Calculated properties

Q: What does DFT-PBEsol give for orthorhombic Ir3Nb4Rh (Pmmm)?
A: The formation energy is -0.51 eV/atom.

As measured, SnS2 (P-3m1) has a refractive index of 2.16 (at 589 nm, least principal value).
Task: estimate the HSE06+D3(BJ) result for 4H-SnS2 (P63mc).
Answer: onset of strong absorption (10 per μm) 3.384 eV, reflectance at 589 nm 21.44 %, refractive index at 589 nm 2.725, extinction coefficient at 589 nm 0.000, refractive index at 193 nm 2.906 and extinction coefficient at 193 nm 1.879

Q: What does DFT-PBEsol give for tetragonal Co2CrNPd (P4/mmm) (uniaxially strained by +2.4% along [001]) (remark: doubtful: two programs disagree under PBEsol)?
A: The energy relative to the unstrained cell is 7.198 meV/atom and the uniaxial stress, positive in tension is 8.514 GPa.

Task: estimate the PBEsol+SOC result for tetragonal AgLuOSe (P4/nmm).
Answer: electron effective mass 0.15 m_e